DFT results

According to r2SCAN, CsSbO2 (space group C2/c) has a conduction-band polaron mass of 2.5 m0.
At the r2SCAN level, Y3BiO3 (space group C2/m) shows a conduction-band polaron mass of 2.5 m0 and an effective mass of the hole polaron of 0.43 m0.